Sc₂Si₂O₇(010) [C2/m] covered by CuAl₂(110) [I4/mcm]
functional: r2SCAN+rVV10
closest atomic contact across the interface: 1.85 Å
interface dipole Δ: 1.98 eV